First-principles data

Ce3 N4 in R-3m was studied in r²SCAN, where its theoretical band gap equals 1.10 eV.